Calculated properties

ordered Si0.75Ge0.25O2 (C2), Al substituting for Si (site 1 of 2), 1 in 12
functional: PBEsol
net spin moment of the cell: 1 μB
largest spin moment on one atom: 0.144 μB

NaAg2Br2I (P3m1), neutral I-site vacancy, 24-atom cell
functional: HSE06
remark: doubtful
net spin moment of the cell: 0.500 μB
largest spin moment on one atom: 0.052 μB

MgCdSn2O6 (R3), neutral Cd-on-Sn antisite (site 2 of 2), 40-atom cell
functional: PBEsol
net spin moment of the cell: 2 μB
largest spin moment on one atom: 0.220 μB

paradamite (HZn2AsO5), Si substituting for As, 1 in 4
functional: PBEsol
remark: doubtful: the moment doesn't fit the electron count, so bands are partly filled on this k-mesh
net spin moment of the cell: 0.703 μB
largest spin moment on one atom: 0.099 μB

In3GaAl2As6 (P3m1), Bi substituting for In (site 3 of 3), 1 in 9
functional: r2SCAN
remark: doubtful
net spin moment of the cell: 0.108 μB
largest spin moment on one atom: 0.012 μB

MgB2TiO6 (R-3), Cu substituting for Mg, 25% Cu
functional: RPBE
net spin moment of the cell: 1 μB
largest spin moment on one atom: 0.661 μB

NaLaScNbO6 (C2/m), Ba substituting for La, 1 in 4
functional: PBEsol
net spin moment of the cell: 0.991 μB
largest spin moment on one atom: 0.150 μB

willemite-II Si3N4 (I-43d), neutral Si-on-N antisite, 28-atom cell
functional: RPBE
net spin moment of the cell: 1 μB
largest spin moment on one atom: 0.405 μB

2H-copper scandium oxide, neutral Cu-site vacancy, 32-atom cell
functional: B3LYP
remark: doubtful
net spin moment of the cell: 0.500 μB
largest spin moment on one atom: 0.189 μB

WMo3S6Se2 (Pm), Bi substituting for S (site 1 of 6), 8.33% Bi
functional: r2SCAN
remark: doubtful: the moment doesn't fit the electron count, so bands are partly filled on this k-mesh
net spin moment of the cell: 0.887 μB
largest spin moment on one atom: 0.140 μB

LiF (lithium fluoride), neutral native F interstitial, 32-atom cell
functional: r2SCAN
net spin moment of the cell: 1 μB
largest spin moment on one atom: 0.435 μB

ordered Mg0.25Cd0.25Zn0.5O (Amm2), Fe substituting for Zn, 12.5% Fe
functional: PBE
remark: doubtful: the moment doesn't fit the electron count, so bands are partly filled on this k-mesh
net spin moment of the cell: 4.453 μB
largest spin moment on one atom: 3.718 μB

ordered Ta0.5Nb0.5Co2 (F-43m), neutral Co-site vacancy, 24-atom cell
functional: PBEsol
remark: doubtful
net spin moment of the cell: 0.009 μB
largest spin moment on one atom: 0.013 μB

ordered AlP0.25As0.75 (Pmm2), neutral Al antisite on the P site, under -2.4% of biaxial strain in the (001) plane, 32-atom cell
functional: PBEsol
remark: doubtful
net spin moment of the cell: 0.204 μB
largest spin moment on one atom: 0.019 μB

KNiP3O9 (R3), neutral O-site vacancy (site 3 of 3), 28-atom cell
functional: PBE+U
net spin moment of the cell: 4 μB
largest spin moment on one atom: 1.764 μB

WS2, V substituting for W in a sheet, 1 in 12
functional: r2SCAN
remark: doubtful
net spin moment of the cell: 1 μB

ScAlO3 (scandium aluminate) (R3c), Pb substituting for Al, 25% Pb
functional: PBE
net spin moment of the cell: 0.995 μB
largest spin moment on one atom: 0.246 μB

KIF4 (Fmmm), Te substituting for I, 1 in 4
functional: PBEsol
net spin moment of the cell: 1 μB
largest spin moment on one atom: 0.384 μB

LiH2N (P42/ncm), Mn substituting for Li, 25% Mn
functional: r²SCAN+rVV10
remark: doubtful: the moment doesn't fit the electron count, so bands are partly filled on this k-mesh
net spin moment of the cell: 4.391 μB
largest spin moment on one atom: 3.950 μB

MnSe (manganese selenide) (R-3m), neutral Mn-site vacancy, 28-atom cell
functional: revPBE
remark: doubtful: the moment doesn't fit the electron count, so bands are partly filled on this k-mesh
net spin moment of the cell: 3.86 μB
largest spin moment on one atom: 4.170 μB

BaZrO3 (P4/mmm), neutral Ba vacancy, under +1.5% of biaxial strain in the (001) plane, 30-atom cell
functional: PBE
net spin moment of the cell: 1.98 μB
largest spin moment on one atom: 0.148 μB

LaTaO4 (Cmc21), Mo substituting for Ta, 1 in 4
functional: r2SCAN
net spin moment of the cell: 1 μB
largest spin moment on one atom: 0.425 μB

MnPd2Li (Fm-3m), neutral Li-site vacancy, 32-atom cell
functional: r2SCAN
remark: doubtful
net spin moment of the cell: 36.96 μB

ordered Sr0.5Ca0.5TiO3 (I-42m), Bi substituting for Ca, 1 in 4
functional: r2SCAN
remark: doubtful
net spin moment of the cell: 0.474 μB
largest spin moment on one atom: 0.046 μB